Simulation summary

We ran rev-vdW-DF2 on the band of the antisymmetric N-C stretch of CH3 bonded to N (mixed with the rock of CH3 bonded to N; the 2nd highest in wavenumber of 3 such; one mode per cell) at the reacting site after the step Ti(NMe2)4 → Ti(NMe2)3* + NMe2* on bare (0001)-oriented Ru (1.0 nm² surface cell) (remark: such values missed their lab check in r2SCAN+rVV10; the product may have lower forms) and found that its harmonic vibrational wavenumber ν̃ is 1100 cm⁻¹.
We ran r2SCAN+rVV10 on the reaction Si-C + CH3OH → Si-OCH3 + H-C of one molecule with one Si-C bond in amorphous silicon oxycarbide with 9% C and no H (modelled as Si42C10O64) (at one 1.93 Å bond picked as typical, with the attacked Si bonded to 2 O and 2 C, and the leaving C to 4 Si at angles of 109°, 113° and 117° to the bond) (remark: the glass is a bond-switching model) and found that its calculated Γ-point band gap of the cell before the molecule is introduced is 5.06 eV, its calculated supercell band gap at Γ with the unreacted molecule nearby is 5.05 eV, its calculated E$_{LUMO}$ − E$_{HOMO}$ at Γ for the TS cell is 5.13 eV and its calculated zone-center band gap of the reacted supercell is 5.18 eV.